Simulation summary

With HSE03, we obtain for Sc4CS2 (Cmmm, no. 65) a density of electronic states g(E) within roughly 0.2 eV on either side of the Fermi level of 0.406 states/eV per atom.
Calculations on YRhAu2 (P4/mmm, no. 123) with PET-OMAD-S (machine-learned potential) yield a lowest optical phonon frequency at Γ (imaginary shown as negative) of 100.1 1/cm.
Calculations on TaNO (I41md) (-3% biaxial strain in the (001) plane) with r²SCAN yield a lowest optical phonon frequency at Γ (imaginary shown as negative) of 119.3 1/cm.
With PBEsol, we obtain for Sb3AlNAs3 (Cm, no. 8) a lattice parameter a of 15.29 Å, a b-axis lattice constant of 3.867 Å, a c-axis length of 6.479 Å, a density ρ of 5.473 g/cc, a mean distance to the closest neighbouring atom of 2.350 Å and a ∠(a, c) of the conventional cell of 91.18 degrees.
With PBEsol, we obtain for Sc3HfSn2N2 (P3m1, no. 156) (remark: without LO-TO splitting) a top zone-centre optical mode of 522 1/cm.
Calculations on chalcopyrite ZnGeAs2 with PBE0 yield a calculated bandgap of 1.62 eV. Experiment gives it a band gap of 1.15 eV (chalcopyrite, at Γ).
With PBEsol, we obtain for In4LaY (F-43m) an atomic volume of 25.4 Å³ per atom.
With optB86b-vdW, we obtain for Na2YAsO4 (P2/m, no. 10) a harmonic mean of the directional hole effective masses of 1.046 m_e.
Calculations on NaTlFe2S4 (C2, no. 5) with r²SCAN (remark: doubtful: it relaxed to a cell whose proportions differ from the given one's by over 8%) yield a magnetization M of 0.00 μB/atom.
With r²SCAN, we obtain for BaRh2Sn (R-3m, no. 166) a ΔE_f of -0.49 eV atom⁻¹.
With HSE12, we obtain for VF2Cl2 (P2/c) (at 4.5 GPa) a largest atomic spin magnetic moment of 0.890 μ_B.
With LDA, we obtain for ZrOTe (P4/nmm) a calculated bandgap of 0.41 eV.
With PBEsol, we obtain for Ba4BiAsO8 (Cmmm, no. 65) (remark: without LO-TO splitting) a top zone-centre optical mode of 651 1/cm.
Calculations on TaCu2Al (P4/mmm) with MGGAC yield a density of electronic states g(E) within roughly 0.2 eV on either side of the Fermi level of 0.450 states/eV per atom and an average band velocity magnitude at E_F of 6.308 10⁵ m/s.
With r²SCAN+D3(BJ), we obtain for NaLuTe2 (R-3m, no. 166) (remark: doubtful: it includes the strain energy of another functional's geometry) a ΔE_f of -1.51 eV atom⁻¹.
With PBEsol, we obtain for CaH4O2BrCl (Cm, no. 8) an average nearest-neighbor distance at the 2-coordinate Ca site of 2.291 Å.